Simulation summary

Compound & Case & Theory & Remark & Defect segregation energy with respect to bulk TiSi$_{2}$ (negative = bound) [eV] \\
\hline
diffusion of the pair of substitutional W and a vacancy on Ti sites along the (011) twin boundary in C54 TiSi2 & with a the shortest axis and c the longest & r²SCAN & not checked against measurements & -0.39 \\